Simulation summary

bare Rh(111), surface Rh atom (bonded to 9 Rh, and to P of the adsorbate; 0.2 Å above the adsorbate-free surface's top heavy atom) beside intact adsorbed PH3, coverage 1.01 per nm²
functional: r²SCAN ΔSCF on r²SCAN+rVV10 geometries
remark: its lab check passed, but had no case like this; at best metastable, as a reacted form is lower
Rh 3d5/2 core-level binding energy relative to EF (calibrated against one experimental peak): 307.33 eV
Rh 3d5/2 binding energy shift relative to the substrate peak: 0.11 eV
initial-state contribution to the Rh 3d5/2 core-level shift relative to the substrate peak: -0.23 eV
Rh 3d5/2 final-state shift vs. the substrate line: 0.34 eV